Computed values

Q: What does rev-vdW-DF2 give for SO2 on clean Rh(111) (undissociated, 1.01 molecules/nm²)?
A: The shortest S_ads–Rh_surf bond distance is 2.25 angstrom.